r2SCAN+rVV10 gives the (10-110) facet of rhombohedral TeSe2 (space group R-3m, No. 166) (top layer Se, then Te, from the bulk band edges) an electron affinity of 5.12 eV.
HSE06 predicts that the (101) surface of SnTe (space group Pnma) (ending in Sn over Sn, from the bulk band edges) has an electron affinity of 3.97 eV. In the lab, SnTe (Fm-3m) shows an electron affinity of 4.2 eV (8e+20 carriers per cm³, from Al-Al2O3-SnTe junction, tunnelling).
r2SCAN+U predicts that the (02-21) facet of rhombohedral Ca3NiMnO6 (calcium nickel manganese oxide) (space group R-3c, No. 167) (top layer O, then CaNiO (out of CaNiO2) and O, from the bulk band edges) has an electron affinity of 2.66 eV.
r2SCAN+U gives the (101) facet of orthorhombic MgVO3 (magnesium vanadium oxide) (space group Cmcm, No. 63) (top layer MgVO3, then MgVO3, from the bulk band edges) an electron affinity of 2.54 eV.
r2SCAN+U predicts that the (001) facet of triclinic CaVO3 (calcium vanadium oxide) (space group P-1, No. 2) (top layer Ca, then 3 O, from the bulk band edges) has an electron affinity of 1.65 eV.
HSE06 predicts that the (001) facet of tetragonal Pr2O2Te (space group I4/mmm, No. 139) (top layer half a layer of Te, then Pr, from the bulk band edges) (remark: 4f levels left out) has an electron affinity of 4.02 eV.
HSE06 predicts that the (100) facet of tetragonal ScIn(PO4)2 (space group I-4m2, No. 119) (top layer 2 O, then ScInP2O4, from the bulk band edges) has an electron affinity of 3.24 eV.
HSE06 gives the (110) facet of tetragonal AgPb4O4Cl (space group P4/n, No. 85) (top layer Pb, then O, from the bulk band edges) an electron affinity of 2.15 eV.